According to r²SCAN+rVV10 and r²SCAN, indium(III) telluride (space group Cc) has a 44 component of the elastic stiffness tensor in Voigt notation of 12.4 GPa, a 55 component of the elastic stiffness tensor in Voigt notation of 10.0 GPa, a 66 component of the elastic stiffness tensor in Voigt notation of 12.3 GPa, a 15 component of the elastic stiffness tensor in Voigt notation of 0.4 GPa, a 25 component of the elastic stiffness tensor in Voigt notation of 0.1 GPa and a 35 component of the elastic stiffness tensor in Voigt notation of -0.4 GPa.
At the DFT (r2SCAN) level, perovskite rubidium copper trifluoride (space group I4/mcm) shows an rms displacement of Rb along c at 298 K of 0.106 Å, an rms displacement of Rb perpendicular to c at 298 K of 0.114 Å, an rms displacement of Cu along c at 298 K of 0.074 Å, an rms displacement of Cu perpendicular to c at 298 K of 0.100 Å, an rms displacement of F along c at 298 K of 0.108 Å and an rms displacement of F perpendicular to c at 298 K of 0.122 Å.
According to r²SCAN + spin-orbit coupling, holes in MgHfWO6 (space group P42nm) has an absolute Seebeck coefficient S(T = 600 K) at doping level N = 1e+18 cm⁻³ of 676 uV/K, an absolute Seebeck coefficient S(T = 600 K) at doping level N = 1e+19 cm⁻³ of 478 uV/K, an absolute Seebeck coefficient S(T = 600 K) at doping level N = 1e+20 cm⁻³ of 282 uV/K and an absolute Seebeck coefficient S(T = 600 K) at doping level N = 1e+21 cm⁻³ of 110 uV/K.
At the r²SCAN+rVV10 level, CaSn4Te5 (space group Immm) (absolute temperature 300 K) shows a median free path of the heat carriers of 3.1 nm, a thermal-conductivity-weighted median phonon group velocity of 1.4 km/s and a median τ_ph (heat carriers) of 1.9 ps.